First-principles data

| Formula | Symmetry | System | Functional | Remark | Result |
|---|---|---|---|---|---|
| Sn2SSe3 | R-3m | freestanding sheet, layer count 1 | HSEsol | doubtful: this k-mesh is coarse for a metal | EA 5.2 eV |
| BaSrZn2 | R3m | neutral Ba-on-Sr antisite, 28-atom cell, from the pure elements | DFT-r2SCAN | - | ΔEf 0.0 eV |
| Ag2Pd | Pnma | - | rev-vdW-DF2 | - | density of electronic states g(E) within roughly 0.4 eV on either side of the Fermi level 0.360 states/eV per atom |
| CrCdO6I | P312 | - | DFT-r2SCAN | not the ground state | largest local magnetic moment (spin contribution) 2.509 μB |
| MgH4O2I2 | C2/m | Te_I, 1 of 6 replaced | DFT-r2SCAN | - | total spin moment per cell 1 μB; largest local magnetic moment (spin contribution) 0.384 μB |
| AgPt4La | F-43m | Cu_Pt, 1 of 16 replaced | r2SCAN+rVV10 | doubtful | substitution energy E_sub 0.6 eV |
| CoNi2Cu2Al5 | P4mm | (110) surface, 8.2 Å film | r2SCAN+rVV10 | doubtful: it includes the strain energy of another functional's geometry | surface energy 1.8 J/m² |
| CrLiRbO4 | P6_3 | - | evGW@r2SCAN | - | calculated maximum bandgap in the neighbourhood of the Fermi energy 7.346 eV; calculated HOMO-LUMO gap 7.346 eV |
| GaAuSe2 | Pna2_1 | (0 1 0) surface plane, film 4.3 angstroms in thickness | DFT (LDA) | - | VBM depth below vacuum 6.0 eV |
| tetragonal CuSrO2 | - | Cr_Cu, 1 of 8 replaced | DFT-r2SCAN | - | density of electronic states g(E) within roughly 0.4 eV on either side of the Fermi level 0.139 states/eV per atom; spin polarization ratio near the Fermi energy 33.14 %; total spin moment per cell 4.495 μB; largest local magnetic moment (spin contribution) 2.845 μB |
| ZnSrLiF6 | P312 | neutral Li_i, 27-atom host supercell | DFT-HSE06 | - | density of electronic states g(E) within roughly 0.4 eV on either side of the Fermi level 0.422 states/eV per atom |
| CuCaSb | P6_3/mmc | (11-20) surface plane, film 4.4 angstroms in thickness | MACE-MPA-0 (machine-learned potential) | - | surface energy 0.8 J/m² |
| MgCd5Se4Te2 | P3m1 | P substituting for Se (site 3 of 4), 1 in 12 | PET-OMat-S (machine-learned potential) | - | substitution energy E_sub 1.5 eV |
| perovskite TaKO3 | - | Nb_K, 1 of 8 replaced | DFT-PBEsol | doubtful: the moment doesn't fit the electron count, so bands are partly filled on this k-mesh | total spin moment per cell 1.028 μB; largest local magnetic moment (spin contribution) 0.753 μB |
| AgRuSc2C | P4/mmm | Au_Ru, 1 of 6 replaced | DFT-r2SCAN | - | density of electronic states g(E) within roughly 0.4 eV on either side of the Fermi level 0.436 states/eV per atom |
| PdCoAs6 | C2/m | (1 0 0) surface plane, film 8.4 angstroms in thickness | DFT-PBEsol | - | density of electronic states g(E) within roughly 0.2 eV on either side of the Fermi level 0.264 states/eV per atom |
| SnAg4SiS2Te4 | Cm | - | r2SCAN+D3(BJ) | - | calculated Eg 0.3 eV |
| Fe3Sr2O3S2 | Pbam | neutral V_O (3-fold site), 40-atom host supercell | DFT-HSE06 | - | density of electronic states g(E) within roughly 0.4 eV on either side of the Fermi level 0.022 states/eV per atom; spin polarization ratio near the Fermi energy -88.12 %; total spin moment per cell 46 μB; largest local magnetic moment (spin contribution) 3.454 μB |
| Au3AgCa2Ge2S4Se4 | P2 | - | PET-MAD-S 1.6 (machine-learned potential) | doubtful: the cell and its end members may not have kept one structure | ΔH_mix relative to CaAu2GeS2Se2 (C2) and CaAg2GeS2Se2 (C2) 6.837 meV per atom |
| AsS2 | C2 | freestanding sheet, 2 monolayers | HISS | doubtful: the cells may differ in a second way, such as a distortion that only some of them made, so their differences needn't come from the stated change | EA 3.2 eV |
| Pd2La2SiAs | P-6m2 | (11-20) surface plane, film 10.7 angstroms in thickness | DFT-r2SCAN | - | surface energy 1.3 J/m² |
| Mo5Ta2C3N4 | P-6m2 | P_C (next to 3 Mo and 3 Ta), doped with 8.33% phosphorus | TASK | - | density of electronic states g(E) within roughly 0.4 eV on either side of the Fermi level 0.382 states/eV per atom |
| KIO2F2 | Pca2_1 | (1 0 0) surface plane, film 4.1 angstroms in thickness | mBEEF | - | calculated minimum direct band gap 4.840 eV |
| W2SrO6 | C2/m | neutral V_O (site 1 of 2), 27-atom host supercell | DFT-PBEsol | doubtful | calculated maximum bandgap in the neighbourhood of the Fermi energy 1.224 eV |